DFT results

When gallium-doped Si₃Ge (P-4m2) containing 7.5×10²⁰ cm⁻³ of substitutional Ga_Si (2.08% of that sublattice) (ordered alloy, periodic array of neutral dopants, site beside 2 Si and 2 Ge, at the undoped r2SCAN lattice, site symmetry mm2, no spin-orbit coupling) is calculated with r²SCAN (remark: not checked against measurements; another form is close in energy, and other methods may prefer it), the energy of the conduction valley at 0.33 of the way from Γ to Z relative to the band edge (undoped host) is 0.189 eV and the change on doping in the energy of the conduction valley at 0.33 of the way from Γ to Z relative to the band edge is 0.000 eV.
When Si3Ge (P-4m2) with Ga on 1.04% of the Si sites (3.8×10²⁰ cm⁻³) (ordered alloy, periodic array of neutral dopants, site beside 2 Si and 2 Ge, at the undoped r2SCAN lattice, site symmetry mm2, no spin-orbit coupling) is calculated with TASK on r2SCAN geometries (remark: not checked against measurements; another form is close in energy, and other methods may prefer it), the energy of the conduction valley at 0.33 of the way from Γ to Z relative to the band edge (undoped host) is 0.254 eV and the change on doping in the energy of the conduction valley at 0.33 of the way from Γ to Z relative to the band edge is 0.000 eV.
When carbon-doped Si₃Ge (P-4m2) containing 7.5×10²⁰ cm⁻³ of substitutional C_Ge (6.25% of that sublattice) (non-SOC calculation, ordered alloy host at its undoped r2SCAN lattice constants, periodic neutral impurity array) is calculated with TASK on r2SCAN geometries (remark: not checked against measurements), the energy of the conduction valley at 0.33 of the way from Γ to Z relative to the band edge (undoped host) is 0.254 eV and the change on doping in the energy of the conduction valley at 0.33 of the way from Γ to Z relative to the band edge is -0.045 eV.
When Si3Ge (P-4m2) with In on 6.25% of the Ge sites (7.5×10²⁰ cm⁻³) (ordered alloy, periodic array of neutral dopants, at the undoped r2SCAN lattice, no spin-orbit coupling) is calculated with HSE06 on r2SCAN geometries (remark: not checked against measurements), the energy of the conduction valley at 0.33 of the way from Γ to Z relative to the band edge (undoped host) is 0.179 eV and the change on doping in the energy of the conduction valley at 0.33 of the way from Γ to Z relative to the band edge is -0.007 eV.
When boron-doped Si₃Ge (P-4m2) containing 2.5×10²⁰ cm⁻³ of substitutional B_Ge (2.08% of that sublattice) (non-SOC calculation, ordered alloy host at its undoped r2SCAN lattice constants, periodic neutral impurity array) is calculated with TASK on r2SCAN geometries (remark: not checked against measurements), the energy of the conduction valley at 0.33 of the way from Γ to Z relative to the band edge (undoped host) is 0.254 eV and the change on doping in the energy of the conduction valley at 0.33 of the way from Γ to Z relative to the band edge is -0.008 eV.
We ran LAK on r2SCAN geometries on Si₃Ge (space group P-4m2) with 12.5% of the Ge atoms replaced by B (1.5×10²¹ cm⁻³) (non-SOC calculation, ordered alloy host at its undoped r2SCAN lattice constants, periodic neutral impurity array) (remark: not checked against measurements) and found that its energy of the conduction valley at 0.33 of the way from Γ to Z relative to the band edge (undoped host) is 0.156 eV and its change on doping in the energy of the conduction valley at 0.33 of the way from Γ to Z relative to the band edge is -0.019 eV.